DFT results

tetrataenite (NiFe) was studied in AM05, where its DOS within ~0.2 eV of EF equals 0.632 states/eV per atom, its average Fermi velocity equals 4.596 10⁵ m/s, its degree of spin polarisation around EF equals -33.71 % and its highest spin magnetic moment among all atomic sites equals 2.532 μB. Experimentally, Fe0.5Ni0.5 (alloy, Fm-3m) has an ordered moment of 2.6 μB (for Fe, neutron diffraction and magnetometry).
Within DFT (LDA), monoclinic Ni4SiGe3 [Pm] ([001], [100] shear strain component = +3.6%) is found to have a DOS within ~0.2 eV of EF of 0.286 states/eV per atom, an E_strain of 6.721 meV atom⁻¹ and a shear component of the stress tensor of 4.732 GPa.
Within DFT-PBE, orthorhombic WPt [Pmma] is found to have a DOS within ~0.2 eV of EF of 0.671 states/eV per atom and an average Fermi velocity of 3.880 10⁵ m/s.
Within DFT-PBEsol, CsCl-type ruthenium aluminide (uniaxial [110] strain of -1.2%) is found to have a DOS within ~0.2 eV of EF of 0.766 states/eV per atom, an average Fermi velocity of 5.745 10⁵ m/s, an E_strain of 1.856 meV atom⁻¹ and a uniaxial stress σ (positive in tension) of -3.741 GPa.
cubic Li3SbTe4 [Pm-3m] was studied in rSCAN (remark: doubtful), where its DOS within ~0.2 eV of EF equals 0.565 states/eV per atom.
Within PBE+D3(BJ), HfPtSe4 [C2/m] (on the lattice of TiPtSe4) is found to have a DOS within ~0.2 eV of EF of 0.195 states/eV per atom.
monoclinic PdPt3SiGe3 [Pm] (+1.6% (010) biaxial strain) was studied in PBE+rVV10L, where its DOS within ~0.2 eV of EF equals 0.259 states/eV per atom.
orthorhombic PbTiGe2 [Pmm2] (using the PbSiGe2 cell parameters) was studied in DFT-PBEsol, where its DOS within ~0.2 eV of EF equals 0.637 states/eV per atom and its average Fermi velocity equals 2.555 10⁵ m/s.
Within DFT-PBEsol, fcc calcium [Fm-3m] is found to have a DOS within ~0.2 eV of EF of 1.290 states/eV per atom, a polarization-averaged intraband plasma energy of 4.078 eV and a ρ × λ (directional average) of 11.93 10⁻¹⁶ Ω m².
monoclinic TaW7 [P2/m] was studied in DFT-PBE, where its DOS within ~0.2 eV of EF equals 0.401 states/eV per atom.
Within DFT-PBEsol, cubic CuAl3 [Pm-3m] is found to have a DOS within ~0.2 eV of EF of 0.362 states/eV per atom and an average Fermi velocity of 12.16 10⁵ m/s.
orthorhombic W2NiPt [Pmm2] was studied in SCAN, where its DOS within ~0.2 eV of EF equals 0.649 states/eV per atom and its average Fermi velocity equals 3.934 10⁵ m/s.
orthorhombic Zr3Ta3Ga4 [Amm2] (+0.8% (001) biaxial strain) was studied in DFT-PBE, where its DOS within ~0.2 eV of EF equals 0.750 states/eV per atom, its E_strain equals 1.907 meV atom⁻¹ and its mean biaxial stress (tension positive) equals 2.142 GPa.
Within DFT (LDA), tetragonal Ta2NbC3 [I4/mmm] is found to have a DOS within ~0.2 eV of EF of 0.289 states/eV per atom.
Within DFT-PBEsol, hexagonal ErNb [P-6m2] is found to have a DOS within ~0.2 eV of EF of 3.857 states/eV per atom, an average Fermi velocity of 1.163 10⁵ m/s, a degree of spin polarisation around EF of -65.70 % and a highest spin magnetic moment among all atomic sites of 2.494 μB.
tetragonal La2AuCoSb4 [P-4m2] (-1.5% (001) biaxial strain) was studied in DFT (LDA), where its DOS within ~0.2 eV of EF equals 0.648 states/eV per atom, its degree of spin polarisation around EF equals -45.90 %, its highest spin magnetic moment among all atomic sites equals 1.344 μB and its mean biaxial stress (tension positive) equals -1.730 GPa.
Within DFT-PBE, tetragonal Na2TiMoO6 [P4/mmm] (remark: doubtful) is found to have a DOS within ~0.2 eV of EF of 0.082 states/eV per atom.
Within DFT-PBEsol, hexagonal Ta2Nb2CN3 [P-6m2] (remark: doubtful) is found to have a DOS within ~0.2 eV of EF of 0.383 states/eV per atom.
orthorhombic platinum digermanide (PtGe2) [Pnnm] (+1% (100) biaxial strain) was studied in optB88-vdW, where its DOS within ~0.2 eV of EF equals 0.387 states/eV per atom.
hexagonal TaWSe2Te2 [P-6m2] (ε_biax = +1.5% in the (0001) plane, all other strains zero) was studied in PBE+D3(BJ), where its DOS within ~0.2 eV of EF equals 0.802 states/eV per atom, its E_strain equals 3.005 meV atom⁻¹ and its mean biaxial stress (tension positive) equals 1.454 GPa.
Within DFT-r2SCAN, AuIn [Cmmm] (at 6 GPa) is found to have a DOS within ~0.2 eV of EF of 0.244 states/eV per atom.
Within r2SCAN+D4, hexagonal NaSb [P63/mmc] (B4-type starting model) is found to have a DOS within ~0.2 eV of EF of 0.724 states/eV per atom.
Within DFT (LDA), hexagonal copper gallium diselenide (CuGaSe2) [P63/mmc] (remark: doubtful) is found to have a DOS within ~0.2 eV of EF of 0.066 states/eV per atom.
Within DFT-PBE, orthorhombic TaNbN2 [Pmm2] (+1% (010) biaxial strain) (remark: doubtful) is found to have a DOS within ~0.2 eV of EF of 0.055 states/eV per atom.
A freestanding sheet of HfSn3Se8 was studied in DFT (LDA) (remark: doubtful), where its DOS within ~0.2 eV of EF equals 0.108 states/eV per atom.
Within DFT (LDA), AgCu5Sn2 [Pmm2] (+1.6% biaxial strain in the (001) plane, other dimensions held) is found to have a DOS within ~0.2 eV of EF of 0.252 states/eV per atom.
Within WC, tetragonal MoCrNi2 [P4/mmm] (remark: doubtful) is found to have a DOS within ~0.2 eV of EF of 1.283 states/eV per atom and an average Fermi velocity of 2.738 10⁵ m/s.
trigonal TaSi2C2Sn [P3m1] was studied in DFT-r2SCAN, where its DOS within ~0.2 eV of EF equals 0.529 states/eV per atom.
Within DFT (LDA), GaB2N2Sb [P3m1] is found to have a DOS within ~0.2 eV of EF of 0.146 states/eV per atom.
WMo3N4 [C2/m] (+2.25% shear strain between [100] and [010]) was studied in DFT-r2SCAN, where its DOS within ~0.2 eV of EF equals 0.410 states/eV per atom, its E_strain equals 4.328 meV atom⁻¹ and its shear component of the stress tensor equals 6.103 GPa.
Hf2Zr2C3N [R3m] (+1.5% uniaxial strain along [0001], other dimensions held) was studied in DFT-PBE, where its DOS within ~0.2 eV of EF equals 0.162 states/eV per atom, its E_strain equals 3.931 meV atom⁻¹ and its uniaxial stress σ (positive in tension) equals 6.732 GPa.
Within LDA (VWN), orthorhombic TiNbSi4 [F222] is found to have a DOS within ~0.2 eV of EF of 0.253 states/eV per atom.